palmierite-type Ba3Nb2O8 in R-3m, -2.4% biaxial strain in the (0001) plane, other dimensions held
functional: DFT-PBEsol
lowest zone-center optical phonon frequency (negative if imaginary): -47.79 cm^-1
average ε$_∞$: 4.008
polarization-averaged long-wavelength refractive index: 2.002
birefringence Δn (n$_e$ − n$_o$): 0.033

vacancy-ordered double perovskite Rb$_2$WCl$_6$
functional: v2-sregTM
electronic density of states near the Fermi level (within about 0.2 eV): 1.281 states/eV per atom

CdHg$_2$Zn$_3$Se$_6$ in Pmm2
functional: DFT-PBEsol
lowest zone-center optical phonon frequency (negative if imaginary): 20.44 cm^-1
directionally averaged lattice thermal conductivity κ$_L$ at 300 K: 1.609 W m-1 K-1
directionally averaged lattice thermal conductivity at 300 K without isotope scattering: 1.629 W m-1 K-1

BaPdCuGa in R3m
functional: DFT-PBEsol
elastic tensor component C$_{13}$: 26.32 GPa
elastic tensor component C$_{33}$: 84.69 GPa
elastic tensor component C$_{44}$: 10.74 GPa
ν$_{VRH}$: 0.334
aggregate compressional wave velocity V$_P$: 3.527 km/s
transverse acoustic velocity v$_T$ in polycrystalline form: 1.760 km/s

Ti$_2$Nb$_3$ in R-3m
functional: DFT (r2SCAN)
electronic density of states near the Fermi level (within about 0.2 eV): 1.431 states/eV per atom
free-carrier plasma energy averaged over all directions: 4.838 eV
intraband plasma frequency ω$_p$ (E ∥ ab): 4.995 eV
c-axis unscreened plasma energy: 4.508 eV
direction-averaged ρλ: 8.236 10⁻¹⁶ Ω m²
basal-plane resistivity scaling figure of merit (ρ$_{0λ}$): 7.693 10⁻¹⁶ Ω m²

AgCuZnSiSe4 in I-4
functional: DFT (LDA)
atomic volume: 22 Å³ per atom

CaSbNO$_2$ in Ima2
functional: mBEEF
enthalpy of formation: -1.5 eV/atom

SrAu$_2$ZnGa in I-4m2
functional: vdW-DF-cx
lowest zone-center optical phonon frequency (negative if imaginary): 61.20 cm^-1